Relaxed structures from a DFT study of Al(acac) adsorbed on Rh(100)

They can include metastable forms and reference structures, such as a clean host or a free molecule. Learned potentials proposed many of the starting structures, and made any amorphous part.

A slab (AlC5H7O2Rh80), relaxed in rev-vdW-DF2 with the first 48 atoms held:
95
Lattice="10.7803 0 0 0 10.7803 0 0 0 25" pbc="T T F"
Rh 0 0 6
Rh 2.695 0 6
Rh 5.39 0 6
Rh 8.085 0 6
Rh 0 2.695 6
Rh 2.695 2.695 6
Rh 5.39 2.695 6
Rh 8.085 2.695 6
Rh 0 5.39 6
Rh 2.695 5.39 6
Rh 5.39 5.39 6
Rh 8.085 5.39 6
Rh 0 8.085 6
Rh 2.695 8.085 6
Rh 5.39 8.085 6
Rh 8.085 8.085 6
Rh 1.347 1.347 7.906
Rh 4.043 1.347 7.906
Rh 6.738 1.347 7.906
Rh 9.433 1.347 7.906
Rh 1.347 4.043 7.906
Rh 4.043 4.043 7.906
Rh 6.738 4.043 7.906
Rh 9.433 4.043 7.906
Rh 1.347 6.738 7.906
Rh 4.043 6.738 7.906
Rh 6.738 6.738 7.906
Rh 9.433 6.738 7.906
Rh 1.347 9.433 7.906
Rh 4.043 9.433 7.906
Rh 6.738 9.433 7.906
Rh 9.433 9.433 7.906
Rh 0 0 9.811
Rh 2.695 0 9.811
Rh 5.39 0 9.811
Rh 8.085 0 9.811
Rh 0 2.695 9.811
Rh 2.695 2.695 9.811
Rh 5.39 2.695 9.811
Rh 8.085 2.695 9.811
Rh 0 5.39 9.811
Rh 2.695 5.39 9.811
Rh 5.39 5.39 9.811
Rh 8.085 5.39 9.811
Rh 0 8.085 9.811
Rh 2.695 8.085 9.811
Rh 5.39 8.085 9.811
Rh 8.085 8.085 9.811
Rh 1.346 1.345 11.73
Rh 4.04 1.346 11.725
Rh 6.731 1.345 11.716
Rh 9.433 1.356 11.721
Rh 4.046 4.027 11.711
Rh 6.732 4.041 11.716
Rh 1.346 4.052 11.747
Rh 9.45 4.063 11.748
Rh 4.04 6.74 11.723
Rh 6.738 6.74 11.72
Rh 4.052 9.447 11.713
Rh 6.745 9.424 11.733
Rh 9.434 9.43 11.732
Rh 1.325 6.737 11.771
Rh 9.441 6.729 11.768
Rh 1.323 9.414 11.758
Rh 2.704 0.006 13.548
Rh 8.078 0.018 13.541
Rh 8.078 2.683 13.542
Rh 10.776 2.684 13.547
Rh 5.377 5.382 13.541
Rh 8.007 5.369 13.534
Rh 2.724 8.099 13.537
Rh 5.392 8.088 13.548
Rh 0.001 0.029 13.55
Rh 5.39 0 13.551
Rh 2.696 2.693 13.555
Rh 5.389 2.693 13.55
Rh 2.732 5.382 13.562
Rh 8.054 8.107 13.566
Rh 10.653 5.35 13.778
Rh 0.001 8.164 13.788
Al 1.722 6.742 15.346
C 9.76 7.468 15.602
C 9.938 6.003 15.723
H 8.708 7.805 15.706
O 0.422 5.535 15.918
H 7.864 5.449 16.058
C 10.755 8.416 16.07
H 9.348 10.064 16.184
H 9.053 4.13 16.321
H 0.302 10.535 16.253
C 8.874 5.207 16.434
O 1.172 8.009 16.519
C 10.342 9.775 16.556
H 8.902 5.464 17.51
H 10.328 9.756 17.66

A slab (AlC5H7O2Rh80), relaxed in rev-vdW-DF2 with the first 48 atoms held:
95
Lattice="10.7803 0 0 0 10.7803 0 0 0 25" pbc="T T F"
Rh 0 0 6
Rh 2.695 0 6
Rh 5.39 0 6
Rh 8.085 0 6
Rh 0 2.695 6
Rh 2.695 2.695 6
Rh 5.39 2.695 6
Rh 8.085 2.695 6
Rh 0 5.39 6
Rh 2.695 5.39 6
Rh 5.39 5.39 6
Rh 8.085 5.39 6
Rh 0 8.085 6
Rh 2.695 8.085 6
Rh 5.39 8.085 6
Rh 8.085 8.085 6
Rh 1.347 1.347 7.906
Rh 4.043 1.347 7.906
Rh 6.738 1.347 7.906
Rh 9.433 1.347 7.906
Rh 1.347 4.043 7.906
Rh 4.043 4.043 7.906
Rh 6.738 4.043 7.906
Rh 9.433 4.043 7.906
Rh 1.347 6.738 7.906
Rh 4.043 6.738 7.906
Rh 6.738 6.738 7.906
Rh 9.433 6.738 7.906
Rh 1.347 9.433 7.906
Rh 4.043 9.433 7.906
Rh 6.738 9.433 7.906
Rh 9.433 9.433 7.906
Rh 0 0 9.811
Rh 2.695 0 9.811
Rh 5.39 0 9.811
Rh 8.085 0 9.811
Rh 0 2.695 9.811
Rh 2.695 2.695 9.811
Rh 5.39 2.695 9.811
Rh 8.085 2.695 9.811
Rh 0 5.39 9.811
Rh 2.695 5.39 9.811
Rh 5.39 5.39 9.811
Rh 8.085 5.39 9.811
Rh 0 8.085 9.811
Rh 2.695 8.085 9.811
Rh 5.39 8.085 9.811
Rh 8.085 8.085 9.811
Rh 1.35 1.349 11.74
Rh 4.042 1.347 11.74
Rh 6.736 1.349 11.733
Rh 9.434 1.351 11.735
Rh 1.351 4.046 11.735
Rh 4.038 4.041 11.737
Rh 9.434 4.043 11.741
Rh 6.731 4.051 11.723
Rh 1.345 6.735 11.739
Rh 4.042 6.738 11.733
Rh 6.739 6.739 11.737
Rh 9.433 6.737 11.741
Rh 1.356 9.425 11.727
Rh 4.043 9.435 11.739
Rh 6.73 9.426 11.726
Rh 9.433 9.43 11.735
Rh 5.398 0 13.561
Rh 8.09 0.007 13.562
Rh 2.694 2.698 13.564
Rh 5.384 2.698 13.554
Rh 8.071 2.703 13.559
Rh 10.777 2.687 13.599
Rh 0.001 5.387 13.564
Rh 2.695 5.39 13.559
Rh 5.392 5.387 13.558
Rh 8.08 5.398 13.557
Rh 0.002 8.082 13.558
Rh 2.694 8.086 13.559
Rh 5.393 8.087 13.559
Rh 8.083 8.092 13.56
Rh 0.006 10.774 13.556
Rh 2.701 10.776 13.56
Al 9.485 1.354 15.333
O 8.315 2.291 16.418
H 5.625 2.446 16.541
O 9.875 0.158 16.675
C 7.474 1.656 17.18
H 9.209 8.38 17.204
C 8.929 10.464 17.429
C 6.207 2.382 17.482
C 7.72 0.359 17.654
H 6.428 3.417 17.781
C 9.2 9.121 18.023
H 5.601 1.881 18.244
H 6.967 10.662 18.278
H 10.203 9.108 18.471
H 8.448 8.828 18.764

A slab (AlC5H7O2Rh80), relaxed in rev-vdW-DF2 with the first 48 atoms held:
95
Lattice="10.7803 0 0 0 10.7803 0 0 0 25" pbc="T T F"
Rh 0 0 6
Rh 2.695 0 6
Rh 5.39 0 6
Rh 8.085 0 6
Rh 0 2.695 6
Rh 2.695 2.695 6
Rh 5.39 2.695 6
Rh 8.085 2.695 6
Rh 0 5.39 6
Rh 2.695 5.39 6
Rh 5.39 5.39 6
Rh 8.085 5.39 6
Rh 0 8.085 6
Rh 2.695 8.085 6
Rh 5.39 8.085 6
Rh 8.085 8.085 6
Rh 1.347 1.347 7.906
Rh 4.043 1.347 7.906
Rh 6.738 1.347 7.906
Rh 9.433 1.347 7.906
Rh 1.347 4.043 7.906
Rh 4.043 4.043 7.906
Rh 6.738 4.043 7.906
Rh 9.433 4.043 7.906
Rh 1.347 6.738 7.906
Rh 4.043 6.738 7.906
Rh 6.738 6.738 7.906
Rh 9.433 6.738 7.906
Rh 1.347 9.433 7.906
Rh 4.043 9.433 7.906
Rh 6.738 9.433 7.906
Rh 9.433 9.433 7.906
Rh 0 0 9.811
Rh 2.695 0 9.811
Rh 5.39 0 9.811
Rh 8.085 0 9.811
Rh 0 2.695 9.811
Rh 2.695 2.695 9.811
Rh 5.39 2.695 9.811
Rh 8.085 2.695 9.811
Rh 0 5.39 9.811
Rh 2.695 5.39 9.811
Rh 5.39 5.39 9.811
Rh 8.085 5.39 9.811
Rh 0 8.085 9.811
Rh 2.695 8.085 9.811
Rh 5.39 8.085 9.811
Rh 8.085 8.085 9.811
Rh 1.343 1.348 11.73
Rh 4.053 1.342 11.722
Rh 6.754 1.356 11.746
Rh 1.36 4.032 11.718
Rh 4.048 4.038 11.716
Rh 6.736 4.031 11.71
Rh 9.441 4.04 11.738
Rh 4.032 6.746 11.721
Rh 6.739 6.748 11.724
Rh 1.35 9.431 11.728
Rh 4.042 9.433 11.729
Rh 6.735 9.449 11.73
Rh 9.433 9.435 11.748
Rh 9.43 1.359 11.752
Rh 1.323 6.717 11.758
Rh 9.431 6.735 11.754
Rh 2.731 2.68 13.536
Rh 2.725 5.387 13.539
Rh 5.356 5.391 13.525
Rh 7.973 5.412 13.544
Rh 5.395 0.01 13.555
Rh 8.081 0.019 13.568
Rh 0.046 2.637 13.595
Rh 5.405 2.7 13.555
Rh 2.694 8.09 13.553
Rh 5.383 8.093 13.554
Rh 8.071 8.111 13.606
Rh 10.776 8.081 13.584
Rh 0.007 10.772 13.553
Rh 2.699 10.777 13.553
Rh 8.142 2.799 13.699
Rh 0.102 5.367 13.744
Al 9.287 6.731 15.283
C 10.307 3.982 15.409
C 8.824 3.884 15.546
H 0.064 3.012 15.61
O 8.216 5.135 15.604
H 2.161 3.998 16.035
C 0.295 5.115 15.958
H 2.313 5.765 16.339
H 8.732 1.951 16.533
H 7.192 2.863 16.535
C 1.682 4.876 16.493
O 10.466 6.176 16.53
C 8.285 2.951 16.612
H 8.527 3.372 17.607
H 1.602 4.715 17.584

A slab (AlC5H7O2Rh80), relaxed in rev-vdW-DF2 with the first 48 atoms held:
95
Lattice="10.7803 0 0 0 10.7803 0 0 0 25" pbc="T T F"
Rh 0 0 6
Rh 2.695 0 6
Rh 5.39 0 6
Rh 8.085 0 6
Rh 0 2.695 6
Rh 2.695 2.695 6
Rh 5.39 2.695 6
Rh 8.085 2.695 6
Rh 0 5.39 6
Rh 2.695 5.39 6
Rh 5.39 5.39 6
Rh 8.085 5.39 6
Rh 0 8.085 6
Rh 2.695 8.085 6
Rh 5.39 8.085 6
Rh 8.085 8.085 6
Rh 1.347 1.347 7.906
Rh 4.043 1.347 7.906
Rh 6.738 1.347 7.906
Rh 9.433 1.347 7.906
Rh 1.347 4.043 7.906
Rh 4.043 4.043 7.906
Rh 6.738 4.043 7.906
Rh 9.433 4.043 7.906
Rh 1.347 6.738 7.906
Rh 4.043 6.738 7.906
Rh 6.738 6.738 7.906
Rh 9.433 6.738 7.906
Rh 1.347 9.433 7.906
Rh 4.043 9.433 7.906
Rh 6.738 9.433 7.906
Rh 9.433 9.433 7.906
Rh 0 0 9.811
Rh 2.695 0 9.811
Rh 5.39 0 9.811
Rh 8.085 0 9.811
Rh 0 2.695 9.811
Rh 2.695 2.695 9.811
Rh 5.39 2.695 9.811
Rh 8.085 2.695 9.811
Rh 0 5.39 9.811
Rh 2.695 5.39 9.811
Rh 5.39 5.39 9.811
Rh 8.085 5.39 9.811
Rh 0 8.085 9.811
Rh 2.695 8.085 9.811
Rh 5.39 8.085 9.811
Rh 8.085 8.085 9.811
Rh 1.344 1.349 11.734
Rh 4.045 1.348 11.735
Rh 6.739 1.348 11.741
Rh 9.432 1.349 11.742
Rh 1.347 4.045 11.74
Rh 6.74 4.04 11.739
Rh 9.429 4.046 11.735
Rh 4.05 4.052 11.726
Rh 1.348 6.737 11.74
Rh 4.04 6.738 11.739
Rh 6.737 6.737 11.733
Rh 9.434 6.734 11.738
Rh 1.346 9.431 11.733
Rh 4.05 9.425 11.726
Rh 6.737 9.434 11.737
Rh 9.424 9.426 11.723
Rh 2.688 0.004 13.562
Rh 0.009 2.692 13.599
Rh 2.701 2.702 13.555
Rh 5.393 2.697 13.558
Rh 8.089 2.696 13.564
Rh 2.7 5.396 13.56
Rh 5.39 5.389 13.558
Rh 8.085 5.39 13.559
Rh 10.778 5.389 13.564
Rh 2.695 8.093 13.561
Rh 5.388 8.088 13.559
Rh 8.088 8.087 13.558
Rh 10.777 8.079 13.554
Rh 5.383 10.778 13.559
Rh 8.078 10.775 13.557
Rh 10.773 10.767 13.559
Al 1.346 1.4 15.333
O 0.393 0.255 16.43
H 0.172 8.352 16.582
O 2.562 1.769 16.664
H 5.111 1.022 17.163
C 1.013 10.187 17.196
C 3.022 0.816 17.417
C 0.258 8.942 17.516
C 2.32 10.405 17.657
H 10.012 9.193 17.82
C 4.38 1.053 17.991
H 0.749 8.331 18.281
H 2.784 9.645 18.283
H 4.432 2.064 18.42
H 4.657 0.305 18.743

A slab (AlC5H7O2Rh80), relaxed in rev-vdW-DF2 with the first 48 atoms held:
95
Lattice="10.7803 0 0 0 10.7803 0 0 0 25" pbc="T T F"
Rh 0 0 6
Rh 2.695 0 6
Rh 5.39 0 6
Rh 8.085 0 6
Rh 0 2.695 6
Rh 2.695 2.695 6
Rh 5.39 2.695 6
Rh 8.085 2.695 6
Rh 0 5.39 6
Rh 2.695 5.39 6
Rh 5.39 5.39 6
Rh 8.085 5.39 6
Rh 0 8.085 6
Rh 2.695 8.085 6
Rh 5.39 8.085 6
Rh 8.085 8.085 6
Rh 1.347 1.347 7.906
Rh 4.043 1.347 7.906
Rh 6.738 1.347 7.906
Rh 9.433 1.347 7.906
Rh 1.347 4.043 7.906
Rh 4.043 4.043 7.906
Rh 6.738 4.043 7.906
Rh 9.433 4.043 7.906
Rh 1.347 6.738 7.906
Rh 4.043 6.738 7.906
Rh 6.738 6.738 7.906
Rh 9.433 6.738 7.906
Rh 1.347 9.433 7.906
Rh 4.043 9.433 7.906
Rh 6.738 9.433 7.906
Rh 9.433 9.433 7.906
Rh 0 0 9.811
Rh 2.695 0 9.811
Rh 5.39 0 9.811
Rh 8.085 0 9.811
Rh 0 2.695 9.811
Rh 2.695 2.695 9.811
Rh 5.39 2.695 9.811
Rh 8.085 2.695 9.811
Rh 0 5.39 9.811
Rh 2.695 5.39 9.811
Rh 5.39 5.39 9.811
Rh 8.085 5.39 9.811
Rh 0 8.085 9.811
Rh 2.695 8.085 9.811
Rh 5.39 8.085 9.811
Rh 8.085 8.085 9.811
Rh 4.041 1.349 11.73
Rh 6.747 1.349 11.747
Rh 1.345 4.042 11.732
Rh 4.052 4.042 11.721
Rh 6.759 4.025 11.748
Rh 1.339 6.73 11.733
Rh 4.041 6.744 11.716
Rh 6.737 6.743 11.716
Rh 9.435 6.737 11.721
Rh 1.362 9.424 11.713
Rh 4.042 9.435 11.725
Rh 6.722 9.429 11.711
Rh 9.435 9.435 11.723
Rh 1.329 1.372 11.757
Rh 9.432 1.37 11.771
Rh 9.425 4.035 11.768
Rh 2.724 2.694 13.55
Rh 5.38 2.699 13.547
Rh 2.713 5.397 13.541
Rh 5.378 5.397 13.542
Rh 8.064 5.468 13.534
Rh 0.003 8.084 13.548
Rh 8.077 8.099 13.541
Rh 0.014 10.751 13.537
Rh 2.701 10.771 13.548
Rh 5.388 -0.001 13.554
Rh 0.022 5.422 13.566
Rh 2.695 8.085 13.551
Rh 5.388 8.086 13.55
Rh 8.077 10.743 13.562
Rh 0.08 2.693 13.786
Rh 8.046 2.823 13.779
Al 9.436 0.974 15.346
C 10.168 3.713 15.602
C 8.703 3.539 15.724
H 10.508 4.765 15.705
O 8.232 2.276 15.919
C 0.334 2.716 16.069
H 8.156 5.615 16.061
H 1.988 4.116 16.18
H 2.451 2.38 16.254
H 6.833 4.428 16.322
C 7.911 4.605 16.435
O 10.705 1.52 16.518
C 1.695 3.125 16.555
H 8.166 4.575 17.512
H 1.676 3.142 17.659

A slab (AlC5H7O2Rh80), relaxed in rev-vdW-DF2 with the first 48 atoms held:
95
Lattice="10.7803 0 0 0 10.7803 0 0 0 25" pbc="T T F"
Rh 0 0 6
Rh 2.695 0 6
Rh 5.39 0 6
Rh 8.085 0 6
Rh 0 2.695 6
Rh 2.695 2.695 6
Rh 5.39 2.695 6
Rh 8.085 2.695 6
Rh 0 5.39 6
Rh 2.695 5.39 6
Rh 5.39 5.39 6
Rh 8.085 5.39 6
Rh 0 8.085 6
Rh 2.695 8.085 6
Rh 5.39 8.085 6
Rh 8.085 8.085 6
Rh 1.347 1.347 7.906
Rh 4.043 1.347 7.906
Rh 6.738 1.347 7.906
Rh 9.433 1.347 7.906
Rh 1.347 4.043 7.906
Rh 4.043 4.043 7.906
Rh 6.738 4.043 7.906
Rh 9.433 4.043 7.906
Rh 1.347 6.738 7.906
Rh 4.043 6.738 7.906
Rh 6.738 6.738 7.906
Rh 9.433 6.738 7.906
Rh 1.347 9.433 7.906
Rh 4.043 9.433 7.906
Rh 6.738 9.433 7.906
Rh 9.433 9.433 7.906
Rh 0 0 9.811
Rh 2.695 0 9.811
Rh 5.39 0 9.811
Rh 8.085 0 9.811
Rh 0 2.695 9.811
Rh 2.695 2.695 9.811
Rh 5.39 2.695 9.811
Rh 8.085 2.695 9.811
Rh 0 5.39 9.811
Rh 2.695 5.39 9.811
Rh 5.39 5.39 9.811
Rh 8.085 5.39 9.811
Rh 0 8.085 9.811
Rh 2.695 8.085 9.811
Rh 5.39 8.085 9.811
Rh 8.085 8.085 9.811
Rh 4.048 1.345 11.726
Rh 1.336 1.361 11.745
Rh 6.748 1.362 11.742
Rh 9.431 1.35 11.741
Rh 1.336 4.031 11.748
Rh 4.031 4.035 11.708
Rh 9.437 4.037 11.735
Rh 6.739 4.053 11.746
Rh 1.347 6.732 11.726
Rh 4.046 6.742 11.73
Rh 1.356 9.435 11.72
Rh 4.039 9.439 11.716
Rh 6.738 9.435 11.734
Rh 9.441 9.439 11.708
Rh 6.741 6.731 11.761
Rh 9.419 6.722 11.751
Rh 5.375 2.695 13.544
Rh 2.709 5.387 13.547
Rh 0.003 8.099 13.54
Rh 0.011 10.75 13.544
Rh 8.089 10.758 13.55
Rh 5.385 0.012 13.553
Rh 0.02 2.682 13.637
Rh 2.721 2.696 13.554
Rh 8.08 2.657 13.648
Rh 0.041 5.413 13.556
Rh 5.363 5.38 13.566
Rh 2.682 8.09 13.552
Rh 5.361 8.119 13.585
Rh 8.102 8.105 13.565
Rh 2.703 10.779 13.55
Rh 8.143 5.371 13.722
Al 6.663 6.818 15.18
O 10.21 2.742 15.568
C 8.886 2.654 15.671
C 8.027 3.841 15.656
H 10.611 5.086 15.772
C 8.42 5.229 15.89
H 8.806 0.518 15.979
H 6.995 3.651 15.966
C 9.809 5.604 16.338
H 9.937 6.693 16.279
H 7.296 1.376 16.447
C 8.391 1.44 16.43
O 7.457 6.002 16.528
H 9.939 5.297 17.393
H 8.766 1.493 17.468
